DFT results

| crystal | system | functional | remark | energy of the transition state relative to the neutral passivated site alone and a hole at the valence edge of Si [eV] |
|---|---|---|---|---|
| threefold-coordinated Si atom with one dangling bond and three Si neighbours, near the interface between SiO2 and Si(001) | 0.7 Å into the Si from interface 2, total charge +1, reaction: Si-H → bare Si + H in a nearby bond | HISS | one path at one site in one model; the same calculation in HSE06 missed its lab check | 2.20 |